Calculations on a copper atom occupying a nitrogen lattice site in trigonal Ta2N (P-31m) (most favorable crystallographically distinct site) with r2SCAN (remark: not checked against measurements) yield a dissolution energy of Cu with bulk Cu and N2 as reference states of 6.32 eV.